With r2SCAN+rVV10 with HSE06 band edges, we obtain for Sb vacancy in Sb2AsS2 [C2/m] (site 4i at 0.05 0 0.33, in the growth that favours it most) (remark: further charges may be stable) a formation energy with Fermi level at valence band top (charge +1) of 0.88 eV, a formation energy with Fermi level at valence band top (charge -1) of 2.02 eV and a formation energy with Fermi level at valence band top (charge -3) of 2.24 eV.